When an isolated neutral Ge–Pd atom pair (collision treated classically, repulsive wall only, lowest state found, as a function of relative translational energy) is calculated with scalar-relativistic Hartree-Fock (remark: not checked against measurements), the MTCS at 100 eV is 4.39 Å², the MTCS at 300 eV is 2.84 Å², the MTCS at 1000 eV is 1.53 Å² and the MTCS at 3000 eV is 0.819 Å². We ran rev-vdW-DF2 on CNCO* on Ru(10-15) and found that its nearest surface Ru distance from adsorbate C is 1.99 angstrom, its nearest surface Ru distance from adsorbate N is 2.12 angstrom, its max. C-N bond length (adsorbate) is 1.50 angstrom and its C–O bond length in the adsorbate is 1.19 angstrom. We ran CCSD(T)//ωB97X-D3(BJ) on gas-phase silyl group transfer between TiF4 and SiH4 producing Ti(SiH3)F3 and HF (remark: not checked against measurements) and found that its ΔH_rxn at 298 K is 187.9 kJ mol⁻¹. When bis(ethylcyclopentadienyl)ruthenium adsorbed on a full inhibitor layer of CF3COOH (bound by CF3COOH + OH* → C2O2F3* + H2O; 3.4 per nm²) on a-SiO2 slab with 4.1 surface OH per nm² (in-plane cell area 1.45 nm²) is calculated with transition-state theory on ωB97M-V//r2SCAN+rVV10 (remark: not checked against measurements; crowded by its periodic images; one patch of a glass that a learned potential made; the slab has a lower form; with estimated vibrations), the Arrhenius desorption activation energy of the intact molecule at 250 °C is 0.65 eV, the log10(k_des/s⁻¹) for molecular desorption at 150 °C is 10.5, the log10(k_des/s⁻¹) for molecular desorption at 250 °C is 12.0 and the log10(k_des/s⁻¹) for molecular desorption at 350 °C is 13.0. When an isolated neutral K–Ru atom pair (lowest electronic state found, relative to the separated-atom limit) is calculated with scalar-relativistic MP2 (remark: not checked against measurements; less sure, as one determinant describes the pair poorly), the V(r = 1.8 Å) is 2.389 eV. We ran HSE06 on r2SCAN+rVV10 geometries on Ti/C co-substituted zinc-blende Al0.67Sc0.33N with cation-site Ti and anion-site C fractions of 2.08% and 2.08% respectively (zero stress, one Al31Sc16TiCN47 special quasirandom structure (SQS)) (remark: this method missed its lab check) and found that its computed bandgap (counting any defect levels) is 3.37 eV. When the gas-phase reaction Ru(allyl)2(cod) + H2 → Ru(allyl)H(cod) + propene (cod: 1,5-cyclooctadiene) is calculated with transition-state theory on CCSD(T)//PBE0-D3(BJ) (remark: not checked against measurements; oxidative addition wasn't searched), the log10(k′/s⁻¹), with k′ the pseudo-first-order rate constant at 100 Pa co-reactant and 200 °C is -8.2, the log10(k′/s⁻¹), with k′ the pseudo-first-order rate constant at 100 Pa co-reactant and 300 °C is -6.0 and the log10(k′/s⁻¹), with k′ the pseudo-first-order rate constant at 100 Pa co-reactant and 400 °C is -4.4. We ran DFT-r2SCAN on an In atom (bonded to 4 O; to 5 O without the defect; 3.97 Å from the defect) at an O vacancy holding one H (charge +1; as H on metal; the missing O was bonded to 1 In, 1 Ga and 2 Zn; nearest metals Zn at 2.0 Å, Zn at 2.0 Å, Ga at 2.2 Å, In at 2.9 Å and Zn at 3.1 Å) in amorphous In-Ga-Zn oxide (In:Ga:Zn = 2:1:2) (remark: such values missed their lab check, which had only other elements; a learned potential made the glass; includes a lasting rearrangement of the glass) and found that its ¹¹⁵In C_Q is -258 MHz and its EFG asymmetry parameter η is 0.14. When the etch step (*Si)2SiBr2 + Br(g) → (*Si)SiBr3 + *Si• (Br• breaking the Si-Si back bond; once the site has reacted with 1 Br2) on Si(100)-(2×1), with one Br on each dimer atom (1.18 nm² cell) is calculated with r2SCAN+rVV10 (remark: includes the strain of a crowded layer; one ligand starts as a bridge to another atom; other bonds change too; the saddle covers only part of the step; without the halogen atom's spin-orbit coupling), the ZPE(TS) − ZPE(separated reactants) is -0.01 eV. When an O atom (bonded to 1 Al at 1.74 Å and 2 In at 2.00 to 2.14 Å; 2.2 Å into the amorphous In3GaZn2O8 from the interface) in a stack of amorphous Al2O3 on amorphous In3GaZn2O8 is calculated with HSE06 ΔSCF (remark: atoms' shifts narrowly missed their lab check; one small model of the interface), the ΔBE(O 1s) vs. the amorphous In3GaZn2O8 interior mean is -0.29 eV. We ran ωB97X-D3(BJ) on gaseous RuF6 (name: ruthenium hexafluoride) and found that its net atomic charge of ruthenium in the Hirshfeld scheme is 1.05 e, its least positive Hirshfeld charge at a single F center is -0.21 e, its maximum Hirshfeld partial charge among the F atoms is -0.16 e, its net Hirshfeld spin population at the Ru site is 1.36, its lowest Hirshfeld spin population among the fluorine atoms is 0.06 and its max. Hirshfeld spin on any one F atom is 0.20. When the gas-phase dissociative ionization e⁻ + Zn(NEtMe) → Zn + NEtMe⁺ (rearranged) + 2 e⁻ is calculated with B2GP-PLYP-D3(BJ)//ωB97X-D3(BJ) (remark: not checked against measurements), the thermodynamic threshold (T = 0 K) is 5.62 eV.